* thermal ALD of Mo on Mo(110) using Mo(CO)6 and O3, doses: 10 Pa for 2 s then 100 Pa for 10 s, with 5 s purges: a mean-field microkinetic model on rev-vdW-DF2 (worse than guessing on published processes) (remark: this model missed its lab check; the model has no sink for the precursor's carbon, so any that stays limits growth; saturation is unsure, as dense layers rebuild the surface; unlimited, CVD-like growth from an endless supply of gas, with solid MoO2 favoured) net Mo growth per cycle (200 °C) 130 atoms/nm²
* intermetallic Al5W (space group P6322), orientation-averaged, single crystal, diffuse surface scattering (p = 0): r²SCAN + a Boltzmann size-effect model (remark: not checked against measurements; its bulk resistivity comes from a calculation that missed its lab check) thin-film resistivity at 295 K (5 nm thick) 32.7 μΩ cm, thin-film resistivity at 295 K (10 nm thick) 22.6 μΩ cm, thin-film resistivity at 295 K (20 nm thick) 16.9 μΩ cm, thin-film resistivity at 295 K (50 nm thick) 13.2 μΩ cm
* amorphous In-Ga-Zn oxide (In:Ga:Zn = 2:2:1), 14 Zn atoms, defect-free, quenched sample 4: LAK on r²SCAN geometries (remark: such values missed their lab check; a learned potential made the glass) mean size of the quadrupole coupling C_Q of ⁶⁷Zn (over all) 18.2 MHz, mean size of the quadrupole coupling C_Q of ⁶⁷Zn (over the 8 bonded to 4 O) 18.5 MHz, mean size of the quadrupole coupling C_Q of ⁶⁷Zn (over the 6 bonded to 5 O) 17.9 MHz
* a 3-atom Rh cluster on α-cristobalite SiO2(101) with 4.9 F per nm²: r²SCAN+rVV10 (remark: this method missed its lab check; reactions weren't searched for, so a lower one may exist) energy of a form that breaks surface bonds, relative to the lowest intact form -0.60 eV
* Si(100)-(2×1):Cl with one Cl per dimer atom, etch step (*Ge)2(*SiCl)SiCl + HCl(g) → (*Ge)(*SiCl)SiCl2 + *GeH (HCl breaking the Si-Ge back bond; Ge in place of two of the site's Si neighbours), lateral cell size: 1.18 nm²: rev-vdW-DF2//r²SCAN+rVV10 (remark: r2SCAN+rVV10 missed its lab check on barriers) activation barrier (from the adsorbed state) 1.53 eV, transition-state energy (relative to the separated reactants) 1.38 eV, reverse barrier 1.14 eV, overall barrier (largest rise from any state to a later one) 1.53 eV
* amorphous multicomponent oxide with In, Ga and Zn cations in a mole ratio of 10:1:1, nearest metal to an H on metal at an O vacancy holding one H (charge -1; with two electrons trapped on metals): LAK ΔSCF on r²SCAN geometries (remark: not checked against measurements; a learned potential made the glass; most sites may ionize in a larger cell; some sites include a lasting rearrangement of the glass; most sites are probably less stable than at charge +1) scatter (1σ) of the core-level In 3d binding-energy shift (over 7 sites where that is In) 0.13 eV
* unsupported (111) nanosheet comprising 6 cationic layers of orthorhombic Pca21-Hf0.5Zr0.5O2, polarization along the c axis, alternating Hf/Zr layers, bare surfaces: r²SCAN+rVV10 (remark: not checked against measurements) energy of the crystal that it was cut from relative to the bulk monoclinic (P21/c) phase 38.7 meV per cation, vacuum level at the polarization's positive face minus that at its negative face -2.31 eV
* ZrO2 (polar orthorhombic Pca2₁) doped with Ca on 3.12% of the cation sublattice and charge-balanced by vacancies on 1.56% of O sites, (111)-oriented film at +1% biaxial strain, single Zr31CaO63 special quasirandom structure, lowest unconstrained polarization-switching path found for 32 formula units: r²SCAN+rVV10 volume per cation site (at the transition state) 34.21 Å³, calculated band gap (at the transition state) 4.3 eV
* a-InGaZnO4 at a low density of 5.53 g/cm³, Zn atom (bonded to 5 O; to 4 O without the defect; 2.62 Å from the defect) at interstitial H (charge +1; as a hydroxyl; nearest metals Ga at 2.4 Å, Ga at 2.6 Å, Zn at 2.6 Å, Zn at 2.9 Å and Ga at 3.0 Å): HSE06 on r²SCAN geometries (remark: such values missed their lab check; a learned potential made the glass) quadrupole coupling C_Q of ⁶⁷Zn -28.7 MHz
* SiHOC(CH3)(CHC(CH3)(O)) adsorbed on Si-terminated MnP-type RhSi(011) (axes b < a < c): r²SCAN+rVV10//rev-vdW-DF2 (remark: the same calculation in rev-vdW-DF2 missed its lab check) formation energy (against CH4(g), H2O(g), SiH4(g) and H2(g)) 2.50 eV
* one carbon atom incorporated on the aluminum sublattice of RhAl at 2.2 Å below the Al/Rh-terminated (110) face, C displaced from the lattice site after relaxation: r²SCAN+rVV10 on rescaled rev-vdW-DF2 geometries (remark: the same calculation in rev-vdW-DF2 missed its lab check on pure metals; run without spin, though it may be magnetic) substitution energy (C taken from gaseous CH4 minus 2 H2, Al returned to solid Al) 5.84 eV, segregation energy (from the like site 4.3 Å deep, negative if this site is favored) -1.03 eV
* B2 YIn (space group Pm-3m): r²SCAN + Boltzmann transport with electron-phonon scattering (remark: this method missed its lab check) phonon-limited resistivity at 295 K 28.7 μΩ cm, electron mean free path at 295 K, as ρλ over the phonon-limited resistivity 7.80 nm
* TaH2F3 → TaH2F2 + F (gas phase): ωB97M-V//ωB97X-D3(BJ) (remark: not checked against measurements) bond dissociation energy at 0 K 5.72 eV
* 2H-MoS2 (space group P63/mmc), interstitial H, 2H polytype, at the measured lattice, charge -1, atom: S with 1 H at 1.44 Å and 3 Mo at 2.43 to 2.74 Å, 1.4 Å from the defect: PBEsol ΔSCF on r²SCAN geometries (remark: such values missed their lab check, which had only other elements) core-level S 2p binding-energy shift (relative to the perfect crystal) -0.03 eV
* rutile-phase TiO2, (110) film strained 25% of the way to the lattice of IrO2, space group Cmm2: PBEsol (remark: not checked against measurements) lowest zone-center optical phonon (24-atom cell, no LO-TO splitting) 37 cm-1, highest zone-center optical phonon (24-atom cell, no LO-TO splitting) 800 cm-1
* hcp ruthenium metal, (10-10) single crystal, in-plane transport perpendicular to [-12-10], fully diffuse surface scattering (p = 0): r²SCAN + a Boltzmann size-effect model thin-film resistivity at 295 K (5 nm thick) 8.05 μΩ cm, thin-film resistivity at 295 K (10 nm thick) 6.87 μΩ cm, thin-film resistivity at 295 K (20 nm thick) 6.20 μΩ cm
* reaction Al(CH3CH(CH2)CH3)I* → AlI* + CH3CH(CH2)CH3* on Al-terminated θ-CuAl2(001): harmonic transition-state theory on rev-vdW-DF2 (remark: this method missed its lab check on barriers) log10 of the forward rate constant in s⁻¹ (200 °C) 6.1, log10 of the forward rate constant in s⁻¹ (300 °C) 7.2, log10 of the forward rate constant in s⁻¹ (400 °C) 8.0, log10 of the backward rate constant in s⁻¹ (300 °C, per site at unit coverages) 8.8
* amorphous In-Ga-Zn oxide (In:Ga:Zn = 1:2:1), Zn atom (bonded to 4 O; 3.37 Å from the defect) at an O vacancy holding one H (charge +1; as H on metal; the missing O was bonded to 3 Ga; nearest metals Ga at 1.7 Å, Ga at 2.7 Å, Zn at 3.2 Å, Ga at 3.3 Å and Zn at 3.5 Å): HSE06 on r²SCAN geometries (remark: such values missed their lab check; a learned potential made the glass) quadrupole coupling C_Q of ⁶⁷Zn -28.0 MHz
* dissociation of adsorbed CH3O into adsorbed CH3 and O on Ir(211): harmonic transition-state theory on rev-vdW-DF2 (remark: this method missed its lab check on barriers) log10 of the forward rate constant in s⁻¹ (200 °C) -1.6, log10 of the forward rate constant in s⁻¹ (300 °C) 1.0, log10 of the forward rate constant in s⁻¹ (400 °C) 2.8, log10 of the backward rate constant in s⁻¹ (300 °C, per site at unit coverages) -6.1
* gaseous Rh(Me-amd)(CO)2⁺, doublet, cation of: dicarbonyl(N,N'-dimethylacetamidinato)rhodium: ωB97X-D3(BJ) Hirshfeld charge on the Rh atom 0.27 e, Hirshfeld charge on the N,N'-dimethylacetamidinato ligand 0.54 e, Hirshfeld charge on each carbonyl ligand 0.09 e, Hirshfeld spin population on the Rh atom 0.16, Hirshfeld spin population on the N,N'-dimethylacetamidinato ligand 0.83, Hirshfeld spin population on each carbonyl ligand 0.01
* Ga vacancy with extra H near the interface of a-HfO2 deposited on a-InGa3Zn2O8, at a depth of 3.0 Å in amorphous InGa3Zn2O8 from interface 1: TASK (remark: one site in one model; one charge is only metastable; the glass itself may hold the carrier; the passivant doesn't stay bonded at the defect; the defect moves or rebonds away from this site; includes a wider rearrangement of the stack; its depth differs with its charge; the same calculation in HSE06 missed its lab check) transition level above valence band of amorphous InGa3Zn2O8 (+3/+1) -0.30 eV
* amorphous In-Ga-Zn oxide (In:Ga:Zn = 5:1:6), O atom (bonded to 1 In and 3 Zn; 3.20 Å from the defect) at an O vacancy holding two H (charge +2; as one H on metal and a hydroxyl; the missing O was bonded to 2 In and 1 Ga; nearest metals Ga at 1.7 Å, In at 2.1 Å, Zn at 3.2 Å, In at 3.3 Å and Zn at 3.4 Å): LAK on r²SCAN geometries (remark: such values missed their lab check; a learned potential made the glass) quadrupole coupling C_Q of ¹⁷O 3.16 MHz
* CH3CH2CHC* → CH3CHCHC* + H* on the Al-terminated RuAl(100) surface: optB88-vdW//rev-vdW-DF2 (remark: not checked against measurements) reaction energy (each species adsorbed separately) -0.14 eV
* polar orthorhombic (Pca21) ZrO2 with In on 6.25% of the cation sites and compensating vacancies on 1.56% of the O sites, (001) film at +2% biaxial strain, one quasi-random Zr30In2O63 cell, single domain, axis 1 the long one and 3 along the polarization as counted from fluorite: LDA (remark: not checked against measurements) piezoelectric constant d33,f of a clamped film (along its normal) -5.90 pm/V
* gaseous InCl2(OEt), name: dichloro(ethoxo)indium: r²SCAN-D4//ωB97X-D3(BJ) (remark: not checked against measurements) vertical ionization energy 9.91 eV, vertical electron affinity 0.83 eV, adiabatic electron affinity 2.20 eV, anion vertical detachment energy 3.21 eV
* HfO2 (polar orthorhombic Pca2₁) doped with Mg on 6.25% of the cation sublattice and charge-balanced by vacancies on 3.12% of O sites, (001) film, εxx = εyy = +2%, single SQS cell (Hf30Mg2O62): r²SCAN+rVV10 effective coordination number of Mg 4.9, mean bond length of Mg 2.084 Å, effective coordination number of Hf 6.5, mean bond length of Hf 2.137 Å, effective coordination number of O 3.3, mean bond length of O 2.134 Å
* isolated Cu adatom on Cu(100) biaxially compressed by 1.5%: RPBE (remark: the same calculation in r2SCAN+rVV10 missed its lab check on metal adatoms) adsorption energy from the free atom (negative if bound) -2.477 eV
* amorphous ternary oxide containing indium and zinc in a mole ratio of 1 to 1, In atom (bonded to 5 O; 3.75 Å from the defect) at interstitial H (charge +1; as a hydroxyl; nearest metals Zn at 2.4 Å, Zn at 2.6 Å, In at 2.6 Å, In at 2.8 Å and In at 3.0 Å): r²SCAN (remark: such values missed their lab check, which had only other elements; a learned potential made the glass) quadrupole coupling C_Q of ¹¹⁵In 276 MHz, field-gradient asymmetry η 0.35
* uncovered, distorted (100) face of TaN in its cubic phase, surface Ta atom (bonded to 5 N, and to O of the adsorbate; 0.6 Å below the adsorbate-free surface's top heavy atom; one of 2 alike) beside reacted EtCOOH (split into C3H5O2 (on Ta) and H (on Ta)), coverage = 0.65/nm2: PBEsol ΔSCF on r²SCAN+rVV10 geometries (remark: its lab check passed, but had no case like this; the thin slab distorts; the surface is metastable, as it has a lower form; the slab is probably too thin, so it may be 0.4 eV off; other products may be lower) core-level Ta 4f7/2 binding-energy shift (relative to the substrate's own line) -0.13 eV
* amorphous In-Ga-Zn oxide (In:Ga:Zn = 3:1:2), Zn atom (bonded to 4 O; 3.41 Å from the defect) at an O vacancy holding one H (charge +1; as H on metal; the missing O was bonded to 2 In and 2 Zn; nearest metals Zn at 1.9 Å, In at 2.1 Å, In at 2.9 Å, Zn at 3.1 Å and Ga at 3.1 Å): r²SCAN (remark: not checked against measurements; a learned potential made the glass; without the cell's charged background, about 0.2 eV higher per unit of positive charge; with the core hole its sign may differ) initial-state Zn 1s binding-energy shift (relative to its element's mean in the defect-free film) -0.27 eV, initial-state Zn 1s binding-energy shift (relative to the same atom without the defect) -0.03 eV
* gaseous Mo(allyl)2, name: bis(allyl)molybdenum: B2GP-PLYP-D3(BJ)//ωB97X-D3(BJ) (remark: a ground state's spin is unsure) electronic energy of the quintet relative to the triplet 0.38 eV, electronic energy of the singlet relative to the triplet 0.16 eV
* Mo(N(CH3)2)(NH)* → Mo(NH)* + N(CH3)2* on the Mo/N-terminated β-Mo2N(001) surface: r²SCAN+rVV10//rev-vdW-DF2 (remark: this method puts whole depositions too far uphill; the program warned about an electronic state) reaction energy (each species adsorbed separately) 1.24 eV